The Ag_Ga defect in CuAu-I ordered In₀.₅Ga₀.₅As [P-4m2, no. 115] (ordered alloy, lowest-energy configuration for each charge state) was studied in HSE06 hybrid DFT (remark: the spin is unsure; it may have changed its form; not checked against measurements), where its change in formation energy at -1% strain under uniaxial stress along [100] of the tetragonal cell (charge 0) equals 39 meV.